First-principles data

r²SCAN+rVV10 run on a shorted capacitor of polar (Pca21) Hf0.5Zr0.5O2 (001) between RuAl(110) electrodes, 8 cation planes thick, ordered alloy, CsCl-type RuAl strained to fit the film, abrupt single-domain model, polarization counted from cubic fluorite, with 1/2 O removed for each outermost cation at its top interface, polarized toward the top interface, at the interface that the polarization points toward (remark: not checked against measurements; the film reconstructed here) finished: surface density of contacts between the film's Zr and the electrode's Ru = 8.8 per nm², minimum Zr(film)–Ru(electrode) interatomic distance d_min = 2.56 angstrom, average Zr(film)–Ru(electrode) contact distance = 3.02 angstrom, surface density of contacts between the film's Hf and the electrode's Ru = 7.6 per nm², minimum Hf(film)–Ru(electrode) interatomic distance d_min = 2.72 angstrom, average Hf(film)–Ru(electrode) contact distance = 2.99 angstrom
PBE0-D3(BJ)//ωB97X-D3(BJ) run on the gas-phase ligand exchange WO2Cl2 + SiH2I2 → WO2ClI + SiH2ClI (remark: not checked against measurements) finished: ΔH‡ (298 K, singlet path, vs. separated reactants) = 82.8 kJ mol⁻¹
rev-vdW-DF2 run on TDMAZ on clean Cu(100), coverage 0.99 × 10¹⁴ cm⁻², molecular state (remark: the same calculation in r2SCAN+rVV10 missed its lab check) finished: adsorption energy (negative if bound) = -1.83 eV
r²SCAN ΔSCF run on zinc-blende GaAs (space group F-43m), Se on As's site next to Zn on Ga's site, charge 0, atom: Se with 3 Ga at 2.52 to 2.53 Å and 1 Zn at 2.58 Å, part of the defect (remark: such values missed their lab check, which had only other elements; one k-point can split like atoms by about 0.3 eV) finished: Se 3d BE shift referenced to the selenium-on-arsenic defect with charge +1 = -0.41 eV, initial-state term of ΔEB(Se 3d) (reference: Se on the As site, defect charge +1) = -0.45 eV, final-state screening term in ΔEB(Se 3d) relative to Se_As(q = +1) = 0.04 eV